Simulation summary

Within ωB97M-V/SMD//B3LYP-D4, Ta–O bond cleavage in TaO(OH)₂-OTaO(OH)₂ (a cluster model of Ta₂O₅) by F⁻ in aqueous solution (microsolvated by 3 extra waters, 1 mol/L etchant, metal binds the entering ligand first) (remark: this method missed its lab check; the metal has fewer neighbors than in many solids, so may react far more easily than its film; the metal may hold too few waters; ωB97M-V's barriers on metals are below measured ones; forms with a further bridge, which can be much lower, were left out) is found to have a ZPE contribution to ΔG‡ at 25 °C of 1.6 kJ mol⁻¹, a thermal enthalpy component of the free energy barrier at 25 °C of -1.9 kJ mol⁻¹ and a ΔG‡ − ΔH‡ at 25 °C (entropic term, −TΔS‡) of 2.7 kJ mol⁻¹.